Computed values

amorphous Si3N4 with 4.3 F and 4.3 NH per nm², etch step (*N)3SiF + HF(g) + NH3(g) → (*N)2SiF2 + *NH + NH3(g) (HF breaking the Si-N back bond, with NH3 as the proton's relay), at the Si that starts bonded to F at 1.58, N at 1.73, N at 1.77 and N at 1.80 Å, whose 1.80 Å bond breaks, 1.16 nm² cell
functional: r2SCAN+rVV10
remark: one patch of a glass that a learned potential made; one site of one small amorphous model; the surface is metastable, as it has a lower form
calculated E_gap (thin slab, incl. surface states, before reaction): 4.04 eV

SiO₂(0001) (α-quartz, 9.7 geminal SiOH/nm²), etch step (*O)SiF3 + MeOH(g) → *OH + SiF3(OCH3)(g) (MeOH breaking the last Si-O back bond; once the site has reacted with 1 HF), in-plane cell area of 1.44 nm²
functional: HSE06-D3(BJ)//r2SCAN+rVV10
calculated E_gap (thin slab, incl. surface states, before reaction): 7.45 eV
E_HOMO − E_vac of the slab before reaction: -9.12 eV
lowest unoccupied level of the slab relative to the vacuum level before reaction: -1.67 eV
calculated thin-slab band gap including surface states at the transition state: 7.38 eV
calculated Eg (thin slab with surface states, after the step, any gaseous product desorbed): 7.30 eV
highest occupied energy level of the slab relative to vacuum after the reaction step and removal of any gaseous product: -8.53 eV

Si₀.₅Ge₀.₅(100) with Si–OH and Ge–H on every dimer, alternating between the two sides of the row, etch step (*Ge)(*GeH)(*Si)Si(OH) + HBr(g) → (*Ge)(*GeH)(*Si)SiBr + H2O(g) (HBr replacing OH), attack on the 1.66 Å bond of Si, initial distances to O, Si, Ge and Ge of 1.66, 2.36, 2.40 and 2.47 Å respectively, 1.22 nm² slab cell
functional: HSE06-D3(BJ)//r2SCAN+rVV10
remark: its k-points omit Γ, so the gap may be too wide; one random arrangement of the alloy
calculated E_gap (thin slab, incl. surface states, before reaction): 1.89 eV
E_HOMO − E_vac of the slab before reaction: -4.99 eV
lowest unoccupied level of the slab relative to the vacuum level before reaction: -3.10 eV
calculated thin-slab band gap including surface states at the transition state: 1.86 eV
calculated Eg (thin slab with surface states, after the step, any gaseous product desorbed): 1.90 eV
highest occupied energy level of the slab relative to vacuum after the reaction step and removal of any gaseous product: -5.19 eV

Si(100)-(2×1), with one F on each dimer atom, etch step (*Si)SnF3 + F2(g) → *SiF + SnF4(g) (F2 breaking the last Sn-Si back bond; once the site has reacted with 2 F2; Sn in place of the reacting Si atom), 1.18 nm² cell
functional: HSE06-D3(BJ)//r2SCAN+rVV10
remark: its k-points omit Γ, so the gap may be too wide; may include the relief of strain in an etched pit
calculated Eg (thin slab with surface states, after the step, any gaseous product desorbed): 2.03 eV
highest occupied energy level of the slab relative to vacuum after the reaction step and removal of any gaseous product: -7.21 eV
lowest unoccupied energy level of the slab relative to vacuum after the reaction step and removal of any gaseous product: -5.18 eV